Calculated properties

DD-r²SCAN gives Cd on Ga's site next to Ge on Ga's site in wurtzite GaN (P63mc) (in its lowest form at each charge) (remark: not checked against measurements) a lowest principal elastic dipole moment at charge 0 (positive sign: defect expands the lattice) of 8.6 eV, an intermediate principal elastic dipole component, charge 0 (sign convention: positive = expansive) of 9.0 eV and a P_1 in the 0 charge state (elastic dipole principal values ordered P_1 ≥ P_2 ≥ P_3, positive for dilatation of the crystal) of 10.1 eV. DFT (r2SCAN) gives fluorine incorporated on the oxygen sublattice next to yttrium incorporated on the zirconium sublattice in zircon-type ZrSiO4 (in its lowest form at each charge) (remark: not checked against measurements) a lowest principal elastic dipole moment at charge 0 (positive sign: defect expands the lattice) of 9.4 eV, an intermediate principal elastic dipole component, charge 0 (sign convention: positive = expansive) of 10.9 eV and a P_1 in the 0 charge state (elastic dipole principal values ordered P_1 ≥ P_2 ≥ P_3, positive for dilatation of the crystal) of 14.2 eV. DD-r²SCAN gives calcium incorporated on the yttrium sublattice next to hafnium incorporated on the yttrium sublattice in cubic yttrium sesquioxide (Ia-3) (in its lowest form at each charge) (remark: the supercell may bias an open shell's anisotropy; not checked against measurements) a minimum eigenvalue of the elastic dipole tensor P(q = +1), electron chemical potential at the VBM (positive for a defect that expands the host) of -7.2 eV, a middle eigenvalue of the elastic dipole tensor, charge state +1, E_F at the valence band maximum (positive for lattice expansion) of -4.1 eV and a highest elastic dipole principal value for the defect with charge +1, Fermi level at the top of the valence band (expansion positive) of -2.5 eV. DD-r²SCAN predicts that cadmium incorporated on the indium sublattice next to silicon incorporated on the indium sublattice in cubic indium monophosphide (F-43m) (in its lowest form at each charge) has a lowest principal elastic dipole moment at charge 0 (positive sign: defect expands the lattice) of -8.0 eV, an intermediate principal elastic dipole component, charge 0 (sign convention: positive = expansive) of -7.7 eV and a P_1 in the 0 charge state (elastic dipole principal values ordered P_1 ≥ P_2 ≥ P_3, positive for dilatation of the crystal) of -7.3 eV. DD-r²SCAN gives Mg on Al's site next to Mg on Al's site in theta-Al2O3 (C2/m) (in its lowest form at each charge) (remark: the supercell may bias an open shell's anisotropy; not checked against measurements) a lowest principal elastic dipole moment at charge 0 (positive sign: defect expands the lattice) of 12.2 eV, an intermediate principal elastic dipole component, charge 0 (sign convention: positive = expansive) of 17.1 eV and a P_1 in the 0 charge state (elastic dipole principal values ordered P_1 ≥ P_2 ≥ P_3, positive for dilatation of the crystal) of 21.4 eV. hybrid DFT (HSE06) gives oxygen incorporated on the carbon sublattice next to titanium incorporated on the silicon sublattice in 4H-carborundum (in its lowest form at each charge) (remark: the spin is unsure; not checked against measurements) a lowest principal elastic dipole moment at charge 0 (positive sign: defect expands the lattice) of 0.4 eV, an intermediate principal elastic dipole component, charge 0 (sign convention: positive = expansive) of 2.0 eV and a P_1 in the 0 charge state (elastic dipole principal values ordered P_1 ≥ P_2 ≥ P_3, positive for dilatation of the crystal) of 22.9 eV. hybrid DFT (HSE06) predicts that lithium incorporated on the beryllium sublattice next to lithium incorporated on the beryllium sublattice in wurtzite beryllium monoxide (in its lowest form at each charge) (remark: not checked against measurements) has a lowest principal elastic dipole moment at charge 0 (positive sign: defect expands the lattice) of 4.9 eV, an intermediate principal elastic dipole component, charge 0 (sign convention: positive = expansive) of 20.3 eV and a P_1 in the 0 charge state (elastic dipole principal values ordered P_1 ≥ P_2 ≥ P_3, positive for dilatation of the crystal) of 23.9 eV. DD-r²SCAN gives silicon incorporated on the arsenic sublattice next to the gallium vacancy in cubic gallium monoarsenide (in its lowest form at each charge) a minimum eigenvalue of the elastic dipole tensor P(q = -2), electron chemical potential at the VBM (positive for a defect that expands the host) of -13.8 eV, a middle eigenvalue of the elastic dipole tensor, charge state -2, E_F at the valence band maximum (positive for lattice expansion) of -2.4 eV and a highest elastic dipole principal value for the defect with charge -2, Fermi level at the top of the valence band (expansion positive) of -2.4 eV. DD-r²SCAN predicts that phosphorus incorporated on the tellurium sublattice next to the tellurium vacancy in zincblende cadmium(II) telluride (in its lowest form at each charge) (remark: not checked against measurements) has a minimum eigenvalue of the elastic dipole tensor P(q = +1), electron chemical potential at the VBM (positive for a defect that expands the host) of 2.1 eV, a middle eigenvalue of the elastic dipole tensor, charge state +1, E_F at the valence band maximum (positive for lattice expansion) of 2.2 eV and a highest elastic dipole principal value for the defect with charge +1, Fermi level at the top of the valence band (expansion positive) of 2.9 eV. DD-r²SCAN gives carbon incorporated on the oxygen sublattice next to tin incorporated on the hafnium sublattice in monoclinic hafnium(IV) oxide (in its lowest form at each charge) (remark: not checked against measurements) a minimum eigenvalue of the elastic dipole tensor P(q = +2), electron chemical potential at the VBM (positive for a defect that expands the host) of -3.4 eV, a middle eigenvalue of the elastic dipole tensor, charge state +2, E_F at the valence band maximum (positive for lattice expansion) of 14.9 eV and a highest elastic dipole principal value for the defect with charge +2, Fermi level at the top of the valence band (expansion positive) of 24.0 eV. hybrid DFT (HSE06) gives zinc in an interstitial position in hafnon (hafnium(IV) silicate) (in the lowest form on its migration path) (remark: not checked against measurements) a lowest principal elastic dipole moment at charge 0 (positive sign: defect expands the lattice) of 14.7 eV, an intermediate principal elastic dipole component, charge 0 (sign convention: positive = expansive) of 18.5 eV and a P_1 in the 0 charge state (elastic dipole principal values ordered P_1 ≥ P_2 ≥ P_3, positive for dilatation of the crystal) of 26.0 eV. DD-r²SCAN predicts that substitutional arsenic next to substitutional selenium in elemental silicon-I (in its lowest form at each charge) has a lowest principal elastic dipole moment at charge 0 (positive sign: defect expands the lattice) of 1.5 eV, an intermediate principal elastic dipole component, charge 0 (sign convention: positive = expansive) of 1.5 eV and a P_1 in the 0 charge state (elastic dipole principal values ordered P_1 ≥ P_2 ≥ P_3, positive for dilatation of the crystal) of 11.4 eV. DFT (PBEsol) predicts that substitutional niobium next to the vacancy in face-centered cubic metallic silver (in the lowest form on its migration path) (remark: a rival form or path lies close; this method missed its lab check) has a P_min, lowest principal value of the elastic dipole tensor P_ij (P > 0 for expansion) of -3.1 eV, a median of the three elastic dipole tensor eigenvalues (positive when the crystal tends to expand) of -3.1 eV and a largest eigenvalue of the defect force-dipole tensor (positive when the defect expands the lattice) of -2.9 eV. hybrid DFT (HSE06) predicts that beryllium incorporated on the zinc sublattice next to the zinc vacancy in wurtzite zinc monoxide (P6_3mc) (in the lowest form on its migration path) (remark: a rival form or path lies close; not checked against measurements) has a minimum eigenvalue of the elastic dipole tensor P(q = -2), electron chemical potential at the VBM (positive for a defect that expands the host) of -10.9 eV, a middle eigenvalue of the elastic dipole tensor, charge state -2, E_F at the valence band maximum (positive for lattice expansion) of -10.2 eV and a highest elastic dipole principal value for the defect with charge -2, Fermi level at the top of the valence band (expansion positive) of -7.6 eV. hybrid DFT (HSE06) gives nitrogen incorporated on the oxygen sublattice next to nitrogen incorporated on the oxygen sublattice in MgO (magnesium monoxide) (Fm-3m) (in its lowest form at each charge) (remark: the supercell may bias an open shell's anisotropy; not checked against measurements) a minimum eigenvalue of the elastic dipole tensor P(q = +2), electron chemical potential at the VBM (positive for a defect that expands the host) of 6.5 eV, a middle eigenvalue of the elastic dipole tensor, charge state +2, E_F at the valence band maximum (positive for lattice expansion) of 12.1 eV and a highest elastic dipole principal value for the defect with charge +2, Fermi level at the top of the valence band (expansion positive) of 26.7 eV. DFT (r2SCAN) predicts that carbon incorporated on the oxygen sublattice next to germanium incorporated on the zirconium sublattice in monoclinic zirconium(IV) oxide (in its lowest form at each charge) (remark: not checked against measurements) has a minimum eigenvalue of the elastic dipole tensor P(q = +2), electron chemical potential at the VBM (positive for a defect that expands the host) of -5.2 eV, a middle eigenvalue of the elastic dipole tensor, charge state +2, E_F at the valence band maximum (positive for lattice expansion) of 13.6 eV and a highest elastic dipole principal value for the defect with charge +2, Fermi level at the top of the valence band (expansion positive) of 16.4 eV.